Simulation summary

[scalar-relativistic LDA] an isolated pair of neutral H and C atoms, lowest electronic state found, classical scattering by the repulsive part of the potential, by centre-of-mass energy (remark: not checked against measurements): elastic momentum-transfer cross section Qm at 100 eV = 0.372 Å², elastic momentum-transfer cross section Qm at 300 eV = 0.128 Å², elastic momentum-transfer cross section Qm at 1000 eV = 0.0279 Å²
[scalar-relativistic r2SCAN] two-atom system of uncharged C and Re in free space, lowest electronic state found, classical scattering, repulsive part of the potential, vs. center-of-mass energy (remark: not checked against measurements): elastic momentum-transfer cross section Qm at 100 eV = 2.58 Å², elastic momentum-transfer cross section Qm at 300 eV = 1.58 Å², elastic momentum-transfer cross section Qm at 1000 eV = 0.794 Å², elastic momentum-transfer cross section Qm at 3000 eV = 0.372 Å²
[scalar-relativistic Hartree-Fock] two-atom system of uncharged Al and W in free space, lowest electronic state found, classical scattering, repulsive part of the potential, vs. center-of-mass energy (remark: not checked against measurements): elastic momentum-transfer cross section Qm at 100 eV = 3.99 Å², elastic momentum-transfer cross section Qm at 300 eV = 2.39 Å², elastic momentum-transfer cross section Qm at 1000 eV = 1.21 Å², elastic momentum-transfer cross section Qm at 3000 eV = 0.610 Å²
[scalar-relativistic CCSD(T)] two-atom system of uncharged Xe and Au in free space, lowest electronic state found, classical scattering, repulsive part of the potential, vs. center-of-mass energy (remark: not checked against measurements; less sure, as one determinant describes the pair poorly): elastic momentum-transfer cross section Qm at 1000 eV = 2.31 Å², elastic momentum-transfer cross section Qm at 3000 eV = 1.29 Å²
[scalar-relativistic ωB97M-V] two-atom system of uncharged Zr and Re in free space, lowest electronic state found, classical scattering, repulsive part of the potential, vs. center-of-mass energy (remark: not checked against measurements): elastic momentum-transfer cross section Qm at 100 eV = 4.71 Å², elastic momentum-transfer cross section Qm at 300 eV = 3.21 Å², elastic momentum-transfer cross section Qm at 1000 eV = 1.90 Å², elastic momentum-transfer cross section Qm at 3000 eV = 1.06 Å²
[scalar-relativistic PBE0] two-atom system of uncharged Nb and Ru in free space, lowest electronic state found, classical scattering, repulsive part of the potential, vs. center-of-mass energy (remark: not checked against measurements): elastic momentum-transfer cross section Qm at 100 eV = 4.34 Å², elastic momentum-transfer cross section Qm at 300 eV = 2.96 Å², elastic momentum-transfer cross section Qm at 1000 eV = 1.75 Å², elastic momentum-transfer cross section Qm at 3000 eV = 0.928 Å²
[scalar-relativistic MP2] two-atom system of uncharged B and N in free space, lowest electronic state found, classical scattering, repulsive part of the potential, vs. center-of-mass energy (remark: not checked against measurements): elastic momentum-transfer cross section Qm at 100 eV = 1.12 Å², elastic momentum-transfer cross section Qm at 300 eV = 0.501 Å²
[scalar-relativistic CCSD(T)] two-atom system of uncharged Ag and Bi in free space, lowest electronic state found, classical scattering, repulsive part of the potential, vs. center-of-mass energy (remark: not checked against measurements): elastic momentum-transfer cross section Qm at 100 eV = 5.84 Å², elastic momentum-transfer cross section Qm at 300 eV = 3.88 Å², elastic momentum-transfer cross section Qm at 1000 eV = 2.23 Å²
[scalar-relativistic ωB97M-V] two-atom system of uncharged C and Sb in free space, lowest electronic state found, classical scattering, repulsive part of the potential, vs. center-of-mass energy (remark: not checked against measurements): elastic momentum-transfer cross section Qm at 100 eV = 2.87 Å², elastic momentum-transfer cross section Qm at 300 eV = 1.62 Å², elastic momentum-transfer cross section Qm at 1000 eV = 0.775 Å², elastic momentum-transfer cross section Qm at 3000 eV = 0.336 Å²
[scalar-relativistic r2SCAN] an isolated pair of neutral Tc and Cd atoms, lowest electronic state found, classical scattering by the repulsive part of the potential, by centre-of-mass energy (remark: not checked against measurements): elastic momentum-transfer cross section Qm at 100 eV = 5.11 Å², elastic momentum-transfer cross section Qm at 300 eV = 3.21 Å², elastic momentum-transfer cross section Qm at 1000 eV = 1.84 Å², elastic momentum-transfer cross section Qm at 3000 eV = 1.01 Å²
[scalar-relativistic LDA] two-atom system of uncharged Ca and Sr in free space, lowest electronic state found, classical scattering, repulsive part of the potential, vs. center-of-mass energy (remark: not checked against measurements): elastic momentum-transfer cross section Qm at 100 eV = 4.37 Å², elastic momentum-transfer cross section Qm at 300 eV = 2.54 Å², elastic momentum-transfer cross section Qm at 1000 eV = 1.25 Å², elastic momentum-transfer cross section Qm at 3000 eV = 0.602 Å²
[scalar-relativistic PBE0] two-atom system of uncharged O and Nb in free space, lowest electronic state found, classical scattering, repulsive part of the potential, vs. center-of-mass energy (remark: not checked against measurements): elastic momentum-transfer cross section Qm at 100 eV = 2.50 Å², elastic momentum-transfer cross section Qm at 300 eV = 1.58 Å², elastic momentum-transfer cross section Qm at 1000 eV = 0.792 Å², elastic momentum-transfer cross section Qm at 3000 eV = 0.355 Å²
[scalar-relativistic PBE0] two-atom system of uncharged Ga and Ta in free space, lowest electronic state found, classical scattering, repulsive part of the potential, vs. center-of-mass energy (remark: not checked against measurements): elastic momentum-transfer cross section Qm at 100 eV = 4.48 Å², elastic momentum-transfer cross section Qm at 300 eV = 2.86 Å², elastic momentum-transfer cross section Qm at 1000 eV = 1.63 Å², elastic momentum-transfer cross section Qm at 3000 eV = 0.918 Å²
[scalar-relativistic Hartree-Fock] an isolated pair of neutral B and Ne atoms, lowest electronic state found, classical scattering by the repulsive part of the potential, by centre-of-mass energy (remark: not checked against measurements): elastic momentum-transfer cross section Qm at 100 eV = 1.28 Å², elastic momentum-transfer cross section Qm at 300 eV = 0.673 Å², elastic momentum-transfer cross section Qm at 1000 eV = 0.246 Å², elastic momentum-transfer cross section Qm at 3000 eV = 0.0793 Å²
[scalar-relativistic Hartree-Fock] two-atom system of uncharged Se and Zr in free space, lowest electronic state found, classical scattering, repulsive part of the potential, vs. center-of-mass energy (remark: not checked against measurements): elastic momentum-transfer cross section Qm at 100 eV = 4.77 Å², elastic momentum-transfer cross section Qm at 300 eV = 2.90 Å², elastic momentum-transfer cross section Qm at 1000 eV = 1.51 Å², elastic momentum-transfer cross section Qm at 3000 eV = 0.804 Å²
[scalar-relativistic PBE0] an isolated pair of neutral Cl and Mo atoms, lowest electronic state found, classical scattering by the repulsive part of the potential, by centre-of-mass energy (remark: not checked against measurements): elastic momentum-transfer cross section Qm at 100 eV = 3.93 Å², elastic momentum-transfer cross section Qm at 300 eV = 2.40 Å², elastic momentum-transfer cross section Qm at 1000 eV = 1.22 Å², elastic momentum-transfer cross section Qm at 3000 eV = 0.587 Å²